Calculated properties

With r²SCAN, we obtain for Pd<sub>2</sub>AlGe (P2<sub>1</sub>/m) an incompressibility of 136 GPa.
With r2SCAN+rVV10, we obtain for InGeI<sub>3</sub> (Pnma) a theoretical band gap E<sub>g</sub> of 1.96 eV.
With r2SCAN+rVV10, we obtain for the (100) facet of AlBO<sub>3</sub> (aluminium orthoborate) (C2/c) a semilocal ionisation potential IP = E<sub>vac</sub> − E<sub>V</sub> of 6.89 eV and a semilocal EA of -0.61 eV.
Calculations on Pd<sub>3</sub>AuNb<sub>2</sub>Te<sub>12</sub> (C2/m) with r2SCAN+rVV10 yield an E<sub>form</sub> of -0.34 eV/atom.
With r²SCAN, we obtain for K3Fe2Co10As36 (P-1) (remark: the magnetic order is undecided) a largest site-resolved magnetic moment of 0.13 μ_B, a μ_0M_s of 0.01 T, a spin polarization ratio at the Fermi energy (absolute value) of 49 % and an energy by which FM order is favored over the best competing order of 1 meV per magnetic atom.
In the lab, CuMnO2 (crednerite, C2/m) shows a density of 5.34 g/cm³. Calculations on CuMnO<sub>2</sub> (Cmcm) with r2SCAN+U yield a crystallographic density D<sub>x</sub> of 5.39 g/cm^3 and an E<sub>compound</sub> − E<sub>competing</sub> phases of -17 meV per atom.
Calculations on the CsIn<sub>2</sub>GaSb<sub>2</sub>Te<sub>2</sub>(001) surface (I-4m2) with r2SCAN+rVV10 (remark: may be polar) yield a surface formation energy of 0.67 J m-2.
In the lab, Sc2O3 (Ia-3) shows a band gap of 6.0 eV (approximate). Calculations on Sc<sub>2</sub>O<sub>3</sub> (scandium sesquioxide) (R-3c) with HSE yield a theoretical band gap E<sub>g</sub> of 6.04 eV.
With r2SCAN+U+rVV10, we obtain for Ti(OH)4 (Fdd2) a net spin moment of 0.00 Bohr magnetons per atom.
With r²SCAN, we obtain for Be<sub>7</sub>C<sub>2</sub>N<sub>2</sub> (P-4m2) a net spin moment of 0.00 Bohr magnetons per atom.
Calculations on the (201) surface of Bi2Sn2S5 (Pnma) with r²SCAN (remark: may be polar) yield a surface formation energy of 0.21 J m-2.
With r2SCAN+rVV10, we obtain for Hg<sub>5</sub>Cd<sub>31</sub>Te<sub>28</sub>Se<sub>8</sub> (P-4m2) a crystallographic density D<sub>x</sub> of 6.08 g/cm^3, an E<sub>compound</sub> − E<sub>competing</sub> phases of 45 meV per atom and a cohesive energy (E<sub>coh</sub>) of 2.37 eV/atom.
Calculations on Ca<sub>4</sub>Bi<sub>2</sub>O (I4/mmm) with RPA on RPBE's orbitals, for r2SCAN+rVV10's lowest face yield a surface energy in the random phase approximation of 0.49 J m-2.
Measurements on Au (Fm-3m) find a mean surface energy of 1.4 J/m² (fcc, solid surface tension). Calculations on Au (Fm-3m) with r2SCAN+rVV10 yield an elongation of the equilibrium crystal shape of 1, a flatness of the equilibrium crystal habit of 1, a Wulff area fraction of the main facet family of 44 %, an average surface energy of the equilibrium crystal shape of 1.30 J m-2, a 5 nm particle formation energy of 0.176 eV/atom and a sphericity of the Wulff shape of 0.96.
Calculations on NbReO<sub>6</sub> (P-1) with HSE06 under pressure (with r2SCAN+rVV10's cells and pressures) yield a dE_g/d ln V of the lowest direct gap (HSE06) of 1.76 eV.
Calculations on the (107) surface of NbW2B (Pmmn) with r²SCAN yield a WF of 4.69 eV.